Q: What does DFT-PBEsol give for neutral In on the Rh site (In_Rh) in In3AuRh2Y3 in P31m (27-atom supercell)?
A: The DOS near EF (about ±0.4 eV) is 0.582 states/eV per atom.

Q: What does DFT (r2SCAN) give for a substitutional Sr impurity at the Eu site (Sr_Eu) in Al4IrEuSi2 in P4/mmm (1/4 substitution)?
A: The DOS near EF (about ±0.4 eV) is 0.396 states/eV per atom, the electron spin polarization in an energy window around EF is 42.78 %, the net spin magnetic moment per cell is 20.45 μ_B and the maximum local spin moment is 6.828 μ_B.

Task: estimate the DFT (r2SCAN) result for Cs2NpBr6 in Fm-3m (remark: not the ground state).
Answer: maximum local spin moment 2.970 μ_B

Task: estimate the r2SCAN+rVV10 result for GaO in Immm.
Answer: formation energy per atom -1.73 eV per atom